Formula, System, Functional, Remark, "log10[k(100 °C)/s⁻¹], starting from the adsorbed state", "log10[k(200 °C)/s⁻¹], starting from the adsorbed state", "log10[k(300 °C)/s⁻¹], starting from the adsorbed state", "log10[k(400 °C)/s⁻¹], starting from the adsorbed state"
H-terminated Si(100)-(2×1) with one H per dimer atom, "reaction Si-H* + Hf(MeCp)2Me(OMe) → Si-Hf(MeCp)2(OMe)* + CH4 (ligand exchange on a hydrogen-ended surface), 1.18 nm² cell", transition-state theory on r²SCAN+rVV10, not checked against measurements, -4.0, -0.4, 2.0, 3.7